Simulation summary

compound & symmetry & case & theory & remark & formation energy E$_f$ [eV] \\
\hline
In$_2$Ga$_2$P$_3$As & No. 38 & $\mathrm{In_{P}}^{0}$ (site 1 of 2), 32-atom supercell, referenced to the pure elements & r2SCAN+D3(BJ)-ATM & - & 2.7 \\
ordered Cs$_{1.5}$Na$_{1.5}$As & No. 166 & $\mathrm{Li_{i}}^{0}$, 32-atom supercell, referenced to the pure elements & PET-OMat-S (machine-learned potential) & - & -0.2 \\
CsNaC2 & Pbcm & neutral Na vacancy, 32-atom cell, from the pure elements & r2SCAN+D3(BJ) & - & 3.6 \\
ordered Sn$_{0.6}$Ge$_{0.4}$Se$_2$ & No. 164 & $\mathrm{Va_{Se}}^{0}$ (site 1 of 5), 45-atom supercell, referenced to the pure elements & r2SCAN+rVV10 & doubtful: it relaxed to a cell whose proportions differ from the given one's by over 8% & 2.0 \\
PdNi3Se6 & R3 & neutral Ni vacancy (site 2 of 3), 30-atom cell, from the pure elements & PBEsol & - & 1.2 \\
Ti$_5$TaN$_6$ & No. 12 & $\mathrm{He_{i}}^{0}$, 36-atom supercell, referenced to the pure elements & r2SCAN+SOC & doubtful: it includes the strain energy of another functional's geometry & 5.0 \\
ordered Sn$_{0.1}$Ge$_{0.2}$Si$_{0.7}$ & No. 44 & $\mathrm{Va_{Ge}}^{0}$ (next to 2 Si and 2 Sn), 50-atom supercell, referenced to the pure elements & r2SCAN & - & 1.9 \\
MgB & No. 166 & $\mathrm{B_{i}}^{0}$, 52-atom cell, B-rich growth conditions & PBEsol & - & 1.9 \\